PBEsol predicts that the (001) face of orthorhombic Ta$_2$MoSi$_6$ in C222 (d$_{slab}$ = 19.6 Å) has a surface energy of 2.50 J/m².
PBE0@PBE gives alumotantite (AlTaO$_4$) a computed smallest direct gap of 5.970 eV.